the aqueous cleavage of the Si-H bond of Si(SiH3)(OH)2-H (a cluster model of silicon) by HF, 3 further explicit waters, etchant at 1 mol/L, associative path; PBE0-D3(BJ)/SMD//B3LYP-D4 (remark: this method missed its lab check); Gibbs energy of the reactant complex relative to the separated reactants (25 °C): 12.0 kJ/mol; Gibbs energy of the first transition state relative to the separated reactants (Si-F forms and H transfer, 25 °C): 51.8 kJ/mol; Gibbs energy of the intermediate relative to the separated reactants (adduct, 25 °C): 42.6 kJ/mol; Gibbs energy of the second transition state relative to the separated reactants (Si-H breaks and H transfer, 25 °C): 55.8 kJ/mol; Gibbs energy of the product complex relative to the separated reactants (25 °C): -83.6 kJ/mol
Si(OSiH3)2F–OSiH3 + H2O (aqueous Si–O cleavage, SiO2 cluster model), neat H₂O, associative path, 3 added explicit H₂O; r2SCAN-D4/SMD//B3LYP-D4 (remark: this method missed its lab check); Gibbs energy of the reactant complex relative to the separated reactants (25 °C): 19.5 kJ/mol; Gibbs energy of the first transition state relative to the separated reactants (Si-O forms, 25 °C): 45.9 kJ/mol; Gibbs energy of the first intermediate relative to the separated reactants (adduct, 25 °C): 34.5 kJ/mol; Gibbs energy of the second transition state relative to the separated reactants (2 H transfers, 25 °C): 49.1 kJ/mol; Gibbs energy of the second intermediate relative to the separated reactants (adduct, 25 °C): 50.0 kJ/mol; Gibbs energy of the third intermediate relative to the separated reactants (adduct, 25 °C): 48.1 kJ/mol
aqueous cleavage of the Si-O bond of Si(SiH3)3-OH (a cluster model of silicon) by F⁻, 1 M etchant, 3 more waters treated explicitly, associative channel; ωB97M-V/C-PCM//B3LYP-D4 (remark: this method missed its lab check); Gibbs energy of the reactant complex relative to the separated reactants (25 °C): 19.4 kJ/mol; Gibbs energy of the first transition state relative to the separated reactants (Si-F forms, 25 °C): 39.5 kJ/mol; Gibbs energy of the intermediate relative to the separated reactants (adduct, 25 °C): 31.7 kJ/mol; Gibbs energy of the second transition state relative to the separated reactants (Si-O breaks and 2 H transfers, 25 °C): 76.1 kJ/mol; Gibbs energy of the product complex relative to the separated reactants (25 °C): 31.9 kJ/mol
aqueous cleavage of the Al-O bond of [AlF2(H2O)3-OH2]⁺ by water, 3 extra explicit H2O, pure water, water-exchange reaction; r2SCAN-D4/SMD//B3LYP-D4 (remark: this method missed its lab check); Gibbs energy of the reactant complex relative to the separated reactants (25 °C): -13.7 kJ/mol; Gibbs energy of the transition state relative to the separated reactants (Al-O breaks, 25 °C): 20.0 kJ/mol; Gibbs energy of the product complex relative to the separated reactants (25 °C): -12.0 kJ/mol
aqueous cleavage of the Si-O bond of Si(C3H7)(OH)2-OSiH3 (a cluster model of a low-k film or a silane's monolayer) by HF2⁻, 1 M etchant, 3 more waters treated explicitly, associative channel; ωB97M-V/C-PCM//B3LYP-D4 (remark: this method missed its lab check); Gibbs energy of the reactant complex relative to the separated reactants (25 °C): 15.7 kJ/mol; Gibbs energy of the first transition state relative to the separated reactants (Si-F forms, 25 °C): 63.8 kJ/mol; Gibbs energy of the intermediate relative to the separated reactants (adduct, 25 °C): 47.4 kJ/mol; Gibbs energy of the second transition state relative to the separated reactants (Si-O breaks and H transfer, 25 °C): 54.3 kJ/mol; Gibbs energy of the product complex relative to the separated reactants (25 °C): 20.3 kJ/mol
the aqueous cleavage of the Ge-Si bond of Ge(SiH3)(OH)2-SiH3 (a cluster model of SiGe) by HCl, 3 further explicit waters, etchant at 1 mol/L, its parts already together, direct path with no adduct; PBE0-D3(BJ)/SMD//B3LYP-D4 (remark: this method missed its lab check); Gibbs energy of the reactant complex relative to the separated reactants (25 °C): 5.5 kJ/mol; Gibbs energy of the first transition state relative to the separated reactants (Ge-Cl forms and Ge-Si breaks, 25 °C): 138.5 kJ/mol; Gibbs energy of the intermediate relative to the separated reactants (with the bond broken and a new group on the center, 25 °C): 134.6 kJ/mol; Gibbs energy of the product complex relative to the separated reactants (25 °C): -13.6 kJ/mol
aqueous cleavage of the Si-O bond of Si(OH)3-OAl(OH)3⁻ (a cluster model of a silicate of Al) by water (helped by H3PO4), 1 M etchant, 3 more waters treated explicitly, associative channel; PBE0-D3(BJ)/SMD//B3LYP-D4 (remark: this method missed its lab check; includes the metal's uptake of water; the metal may hold too few waters; forms with a further bridge, which can be much lower, were left out); Gibbs energy of the reactant complex relative to the separated reactants (25 °C): -16.6 kJ/mol; Gibbs energy of the first transition state relative to the separated reactants (Si-O forms, 25 °C): 65.6 kJ/mol; Gibbs energy of the first intermediate relative to the separated reactants (adduct, 25 °C): 49.7 kJ/mol; Gibbs energy of the second intermediate relative to the separated reactants (adduct, 25 °C): 41.2 kJ/mol; Gibbs energy of the third transition state relative to the separated reactants (Si-O breaks, 25 °C): 48.2 kJ/mol; Gibbs energy of the product complex relative to the separated reactants (25 °C): -9.7 kJ/mol
attack by the O atom of aqueous NH2OH on SiO2 (modeled by the Si(OH)F2-OSiH3 cluster) with rupture of the Si–O bond, 1 M etchant, 3 more waters treated explicitly, associative channel; ωB97M-V/SMD//B3LYP-D4 (remark: this method missed its lab check); Gibbs energy of the reactant complex relative to the separated reactants (25 °C): 10.4 kJ/mol; Gibbs energy of the first transition state relative to the separated reactants (Si-O forms, 25 °C): 20.7 kJ/mol; Gibbs energy of the first intermediate relative to the separated reactants (adduct, 25 °C): -2.0 kJ/mol; Gibbs energy of the second transition state relative to the separated reactants (Si-O forms, 25 °C): 34.8 kJ/mol; Gibbs energy of the second intermediate relative to the separated reactants (adduct, 25 °C): 26.8 kJ/mol; Gibbs energy of the third transition state relative to the separated reactants (3 H transfers, 25 °C): 57.1 kJ/mol
Si–Si bond breaking by H3PO4 attack on Si(SiH3)2(OH)-SiH3 in water (cluster model for Si), 3 more waters included explicitly, 1 mol dm⁻³ etchant, proceeds directly with no adduct; r2SCAN-D4/SMD//B3LYP-D4 (remark: this method missed its lab check); Gibbs energy of the reactant complex relative to the separated reactants (25 °C): 13.3 kJ/mol; Gibbs energy of the transition state relative to the separated reactants (Si-O forms, Si-Si breaks and H transfer, 25 °C): 118.2 kJ/mol; Gibbs energy of the product complex relative to the separated reactants (25 °C): -65.7 kJ/mol
bond-cleaving attack of HF, accompanied by HCl, on the Si–N bond of the Si3N4 cluster model SiF3-NHSiH3 in water, 3 extra explicit H2O, [preassociated etchant] = 1 M, associative mechanism; DLPNO-CCSD(T)/CBS//B3LYP-D4 plus ωB97M-V/SMD solvation (remark: this method missed its lab check); Gibbs energy of the reactant complex relative to the separated reactants (25 °C): 26.0 kJ/mol; Gibbs energy of the first transition state relative to the separated reactants (Si-F forms, 25 °C): 36.2 kJ/mol; Gibbs energy of the first intermediate relative to the separated reactants (adduct, 25 °C): 21.0 kJ/mol; Gibbs energy of the second intermediate relative to the separated reactants (adduct, 25 °C): -26.9 kJ/mol; Gibbs energy of the third transition state relative to the separated reactants (Si-O forms and H transfer, 25 °C): -17.5 kJ/mol; Gibbs energy of the third intermediate relative to the separated reactants (adduct, 25 °C): -44.2 kJ/mol
splitting of Si(OSiH3)(CH3)2–OSiH3 (a cluster mimicking low-k organosilica) at the Si–O bond by OH⁻ under aqueous conditions, 1 M etchant, 3 more waters treated explicitly, associative channel; LC-ωPBE-D3(BJ)/SMD//B3LYP-D4 (remark: this method missed its lab check); Gibbs energy of the reactant complex relative to the separated reactants (25 °C): 37.6 kJ/mol; Gibbs energy of the first transition state relative to the separated reactants (Si-O forms, 25 °C): 72.9 kJ/mol; Gibbs energy of the intermediate relative to the separated reactants (adduct, 25 °C): 53.1 kJ/mol; Gibbs energy of the second transition state relative to the separated reactants (Si-O breaks, 25 °C): 65.6 kJ/mol; Gibbs energy of the product complex relative to the separated reactants (25 °C): 7.7 kJ/mol
aqueous cleavage of the Sn-O bond of Sn(CH3)(OH)2-OSn(OH)2CH3 (a cluster model of a tin-oxo resist) by OH⁻, hydrolysis reaction, 3 additional explicit waters, etchant concentration 1 mol/L; r2SCAN-D4/SMD//B3LYP-D4 (remark: this method missed its lab check; includes the metal's uptake of water; the metal may hold too few waters; forms with a further bridge, which can be much lower, were left out); Gibbs energy of the reactant complex relative to the separated reactants (25 °C): -63.6 kJ/mol; Gibbs energy of the product complex relative to the separated reactants (25 °C): -41.1 kJ/mol
the aqueous cleavage of the Si-O bond of Si(OSiH3)(CH3)2-OSiH3 (a cluster model of a low-k organosilicate) by HF, 3 further explicit waters, etchant at 1 mol/L, associative path; LC-ωPBE-D3(BJ)/SMD//B3LYP-D4 (remark: this method missed its lab check); Gibbs energy of the reactant complex relative to the separated reactants (25 °C): 27.5 kJ/mol; Gibbs energy of the first transition state relative to the separated reactants (Si-F forms and 2 H transfers, 25 °C): 90.5 kJ/mol; Gibbs energy of the intermediate relative to the separated reactants (adduct, 25 °C): 84.4 kJ/mol; Gibbs energy of the second transition state relative to the separated reactants (Si-O breaks and 2 H transfers, 25 °C): 90.1 kJ/mol; Gibbs energy of the product complex relative to the separated reactants (25 °C): 26.7 kJ/mol
aqueous-phase scission of the Si–Si bond in SiH3-SiH3 (a molecular model of silicon) by HCl, microsolvated by 3 additional H2O, c(preassociated etchant) = 1 mol/L, direct path without an adduct; ωB97M-V/C-PCM//B3LYP-D4 (remark: this method missed its lab check); Gibbs energy of the reactant complex relative to the separated reactants (25 °C): 33.2 kJ/mol; Gibbs energy of the transition state relative to the separated reactants (Si-Cl forms, Si-Si breaks and H transfer, 25 °C): 140.2 kJ/mol
Si-Si bond cleavage in Si(OH)3-SiH3 (a cluster model of silicon) by OH⁻ in aqueous solution, 1 M etchant, 6 more waters treated explicitly, associative channel; LC-ωPBE-D3(BJ)/SMD//B3LYP-D4 (remark: this method missed its lab check); Gibbs energy of the reactant complex relative to the separated reactants (25 °C): -19.3 kJ/mol; Gibbs energy of the first transition state relative to the separated reactants (Si-O forms and H transfer, 25 °C): 38.6 kJ/mol; Gibbs energy of the first intermediate relative to the separated reactants (adduct, 25 °C): 16.5 kJ/mol; Gibbs energy of the second transition state relative to the separated reactants (Si-Si breaks, 25 °C): 31.3 kJ/mol; Gibbs energy of the second intermediate relative to the separated reactants (with the bond broken and a new group on the center, 25 °C): -7.5 kJ/mol; Gibbs energy of the third transition state relative to the separated reactants (H transfer, 25 °C): -0.4 kJ/mol
the aqueous cleavage of the Si-O bond of Si(CH3)3-OSi(OH)3 (a cluster model of a silylated oxide or low-k film) by HF2⁻ with NH4⁺, 3 further explicit waters, etchant at 1 mol/L, its parts already together, direct path with no adduct; PBE0-D3(BJ)/SMD//B3LYP-D4 (remark: this method missed its lab check); Gibbs energy of the reactant complex relative to the separated reactants (25 °C): 9.4 kJ/mol; Gibbs energy of the transition state relative to the separated reactants (Si-F forms, Si-O breaks and H transfer, 25 °C): 86.3 kJ/mol; Gibbs energy of the product complex relative to the separated reactants (25 °C): 16.9 kJ/mol